{"formula": "Cl6 Fr2 In1 Sc1(110) surface", "sg": "Fm-3m", "case": "15.4 Å thick film", "xc": "HSEsol", "computed smallest valence-to-conduction band gap at the same k-point [eV]": 4.060}
{"formula": "Mo2 Nb1 W3", "sg": "Imma", "xc": "PBEsol", "DOS near E_F (about ±0.4 eV) [states/eV per atom]": 0.473}
{"formula": "scheelite-type calcium molybdenum oxide(001) surface", "sg": "I41/a", "case": "8.5 Å thick film", "xc": "HSE06", "ionization energy [eV]": 8.53}
{"formula": "C1 Si11", "sg": "P3m1", "case": "boron-for-carbon substitution (B(C)), 1/4 substitution", "xc": "GFN1-xTB (tight binding)", "DOS near E_F (about ±0.4 eV) [states/eV per atom]": 0.131}
{"formula": "Be1 Hf1 Si1", "sg": "P63/mmc", "xc": "PBEsol", "computed energy band gap [eV]": 0.00}
{"formula": "inverse Heusler Fe2CoGe", "case": "copper-for-cobalt substitution (Cu(Co)), x_Cu = 12.5%", "xc": "PBEsol", "DOS near E_F (about ±0.4 eV) [states/eV per atom]": 0.666, "spin polarization near the Fermi level [%]": -10.88, "total magnetization of the cell [Bohr magnetons]": 39.67, "highest spin magnetic moment among all atomic sites [Bohr magnetons]": 2.620}
{"formula": "Ba1 H4 Ti1(11-20) surface", "sg": "R-3m", "case": "5.2 Å thick film", "xc": "HSE12s", "remark": "doubtful: it includes the strain energy of another functional's geometry", "surface energy σ [J m⁻²]": -0.06}
{"formula": "Ca6TiO8", "sg": "Fm-3m", "xc": "PBEsol", "incompressibility [GPa]": 114}
{"formula": "Sc3 Y4(101) surface", "sg": "I4/mmm", "case": "6.8 Å thick film", "xc": "HSE06", "remark": "doubtful: it includes the strain energy of another functional's geometry", "surface energy σ [J m⁻²]": 1.08}
{"formula": "diiron silicide (Fe2Si)", "sg": "P-3m1", "case": "bismuth-for-silicon substitution (Bi(Si)), 1/12 substitution", "xc": "PBEsol", "DOS near E_F (about ±0.4 eV) [states/eV per atom]": 0.724, "spin polarization near the Fermi level [%]": 18.78, "total magnetization of the cell [Bohr magnetons]": 25.28, "highest spin magnetic moment among all atomic sites [Bohr magnetons]": 2.578}
{"formula": "Sn2HfF8", "sg": "C2/m", "case": "sheet, 2 layers", "xc": "WC", "ionization energy [eV]": 6.44}
{"formula": "Al3 Ga3 P1 Sb5", "sg": "Pmm2", "case": "arsenic-for-antimony substitution (As(Sb)) (site 4 of 5), 1/10 substitution", "xc": "r2SCAN", "energy of substitution [eV]": -0.49}
{"formula": "Zr4NbZn5", "sg": "P4/mmm", "case": "neutral Zn vacancy (site 3 of 3), 40-atom cell, from the pure elements", "xc": "HSE06", "remark": "doubtful: it includes the strain energy of another functional's geometry", "defect formation energy [eV]": 1.98}
{"formula": "Mo3 S4 Se4 Sn1", "sg": "P3m1", "case": "phosphorus-for-sulfur substitution (P(S)) (site 2 of 4), 1/12 substitution", "xc": "r2SCAN", "remark": "doubtful: it includes the strain energy of another functional's geometry", "energy of substitution [eV]": 1.44}
{"formula": "Al5 Hf1 Ni1", "sg": "P4/mmm", "case": "neutral hydrogen at an interstitial site (H(i)), 28 atoms per supercell", "xc": "WC", "DOS near E_F (about ±0.4 eV) [states/eV per atom]": 0.338}
{"formula": "HfV3In2C2", "sg": "P3m1", "case": "Ti substituting for V (site 3 of 3), 1 in 12", "xc": "PBEsol", "DOS near E_F (about ±0.4 eV) [states/eV per atom]": 0.597}
{"formula": "Bi1 Ga1 Sb2 Te6", "sg": "Cm", "case": "neutral antimony vacancy defect (Vac(Sb)) (site 2 of 2), 30 atoms per supercell", "xc": "HISS", "DOS near E_F (about ±0.4 eV) [states/eV per atom]": 0.314}
{"formula": "As4 Ca1 Mg5(11-20) surface", "sg": "P-3m1", "case": "8.6 Å thick film", "xc": "HISS", "CBM depth below vacuum [eV]": 3.06}
{"formula": "Ir1 O4 Rb4(100) surface", "sg": "I4/m", "case": "16.3 Å thick film", "xc": "r²SCAN+D3(BJ)-ATM", "remark": "not the ground state", "ionization energy [eV]": 1.30}
{"formula": "ordered CdSe0.8Te0.2", "sg": "I-4", "xc": "GAM", "remark": "doubtful", "mean high-frequency relative permittivity": 7.770, "zero-frequency electronic refractive index (directional average)": 2.788}
{"formula": "Ag1 Ba1 Sb1 Se3(010) surface", "sg": "P21/m", "case": "12.7 Å thick film", "xc": "HISS+SOC", "ionization energy [eV]": 5.15}
{"formula": "Ge2 Ta1 Zr2", "sg": "P4/mbm", "xc": "PET-OMAD-S (machine-learned potential)", "G_Hill [GPa]": 75.46, "VRH Young's modulus [GPa]": 191.9, "single-crystal elastic constant C11 [GPa]": 246.3, "single-crystal elastic constant C12 [GPa]": 99.19, "single-crystal elastic constant C13 [GPa]": 100.2, "single-crystal elastic constant C33 [GPa]": 182.2}
{"formula": "Co1 Ni2 Ru1 Si8", "sg": "Fmmm", "case": "zinc-for-nickel substitution (Zn(Ni)), 1/4 substitution", "xc": "r2SCAN", "length of lattice vector a [Å]": 7.786, "unit-cell edge length b [Å]": 7.802, "c lattice constant [Å]": 10.76, "mean distance between the dopant and its 8 nearest neighbours [Å]": 2.476, "lattice volume change on a per-atom basis [%]": 2.513}
{"formula": "Cl1 F1 O9 Pb2 Ti4", "sg": "Cm", "xc": "PBEsol", "E_form [eV atom⁻¹]": -2.61}